Computed values

At the HISS level, the (010) surface of lithium azide (LiN3) [C2/m] (11.5 Å film) shows an electron affinity of 1.40 eV.